## InRu₃Sc₄ [P4/mmm, tetragonal], substitutional magnesium impurity at the scandium site, 1 in every 16 substituted
PET-OMat-S (machine-learned potential) results
substitutional energy: 1.09 eV

## MoTaS₃Te [Pm, monoclinic], substitutional arsenic impurity at the sulfur site (site 1 of 6), 1 in every 12 substituted
MACE-MPA-0 (machine-learned potential) results
remark: doubtful: it includes the strain energy of another functional's geometry
substitutional energy: 1.32 eV

## Al₄PAs₃ [P3m1, trigonal], substitutional silicon impurity at the arsenic site (site 2 of 3), 1 in every 12 substituted
PBEsol results
substitutional energy: 1.99 eV

## wurtzite cadmium sulphide [P6₃mc, hexagonal], substitutional tin impurity at the cadmium site, 1 in every 24 substituted
r²SCAN results
substitutional energy: 1.60 eV

## AgInSe₂ (silver indium diselenide) [R3̄m, rhombohedral], substitutional zinc impurity at the indium site, 1 in every 7 substituted
OFR2 results
remark: doubtful: it includes the strain energy of another functional's geometry
substitutional energy: 0.76 eV

## Sc5Co2As [Fmmm], Pb substituting for As, 1 in 4
vdW-DF3-opt2 results
remark: doubtful: it includes the strain energy of another functional's geometry
substitutional energy: 1.89 eV

## Al₂PBi [I4̄2d, tetragonal], substitutional germanium impurity at the phosphorus site, 1 in every 8 substituted
r²SCAN results
substitutional energy: 1.84 eV

## Al₂CuZr [C2/m, monoclinic], substitutional niobium impurity at the zirconium site (16-fold site), 1 in every 9 substituted
r²SCAN results
substitutional energy: 0.52 eV

## TiNb4C4 [I4/m], Si substituting for C, 1 in 16
WC results
remark: doubtful: it includes the strain energy of another functional's geometry
substitutional energy: 3.17 eV

## Ti₂ZrN₃ [P3̄m1, trigonal], substitutional phosphorus impurity at the nitrogen site (site 4 of 4), 1 in every 24 substituted
r²SCAN results
substitutional energy: 4.35 eV

## In₃S₄ [I4₁/amd, tetragonal], substitutional zirconium impurity at the indium site (6-fold site), 1 in every 12 substituted
SevenNet-l3i5 (machine-learned potential) results
remark: doubtful
substitutional energy: -1.89 eV

## TaCa₆O₈ [I4/mmm, tetragonal], substitutional nitrogen impurity at the oxygen site (6-fold site), 1 in every 16 substituted
LDA results
remark: doubtful: it includes the strain energy of another functional's geometry
substitutional energy: 2.73 eV

## V3Mo3B4 [C2], Mn substituting for V (12-fold site), 1 in 9
MACE-MPA-0 (machine-learned potential) results
substitutional energy: 0.42 eV

## Re₄YSi₂ [P4₂/mnm, tetragonal], substitutional germanium impurity at the silicon site, 1 in every 8 substituted
PBEsol results
substitutional energy: 0.81 eV

## Pd₃YMg₂ [P4/mmm, tetragonal], substitutional calcium impurity at the yttrium site, 1 in every 4 substituted
MS0 results
remark: doubtful: it includes the strain energy of another functional's geometry
substitutional energy: 0.67 eV

## ZrHf₂S₄Se₂, substitutional vanadium impurity at the zirconium site in a sheet, 1 in every 4 substituted
PBEsol results
substitutional energy: 2.78 eV

## Rb2TlInI4 [P2/m], Br substituting for I (next to 2 In, 3 Rb and 1 Tl), 1 in 16
PBEsol results
substitutional energy: -0.32 eV

## Sn₃Zn₄AuSr₂ [C222, orthorhombic], substitutional silver impurity at the zinc site (site 2 of 3), 1 in every 12 substituted
r²SCAN+rVV10 results
substitutional energy: 0.05 eV

## Pd5Au2Ag [Pbam], Cd substituting for Ag, 1 in 4
r²SCAN results
substitutional energy: -1.03 eV

## wurtz-stannite copper zinc silicon sulfide, substitutional antimony impurity at the copper site, 1 in every 8 substituted
HSE06 results
substitutional energy: 3.52 eV

## PtLa₈Ge₅ [I4̄, tetragonal], substitutional aluminum impurity at the germanium site (site 2 of 2), 1 in every 10 substituted
PET-OMAD-S (machine-learned potential) results
substitutional energy: 1.53 eV

## Heusler GaMnCo₂ [Fm3̄m, cubic], substitutional vanadium impurity at the cobalt site, 1 in every 16 substituted
r²SCAN results
remark: doubtful
substitutional energy: 0.31 eV

## BaCoGa4 [Pmma], Cu substituting for Co, 1 in 4
LDA results
remark: doubtful: it includes the strain energy of another functional's geometry
substitutional energy: 0.58 eV

## GaAl4PAs4 [P1], S substituting for As (site 4 of 4), 1 in 12
AM05 results
remark: doubtful: it includes the strain energy of another functional's geometry
substitutional energy: 0.19 eV